Computed values

InGaZnO₄ (amorphous, low density, 5.24 g/cm³), 10 O atoms (those within 4 Å of the defect) at interstitial H (charge -1; as H on metal; nearest metals Ga at 1.5 Å, Ga at 2.8 Å, Zn at 3.0 Å, Ga at 3.1 Å and Zn at 3.7 Å) by r2SCAN (remark: not checked against measurements; a learned potential made the glass; usually not the lowest form at this charge; without the cell's charged background, about 0.2 eV higher per unit of positive charge) → mean initial-state O 1s core-level shift (CLS) in binding energy vs. the same atoms without the defect -0.15 eV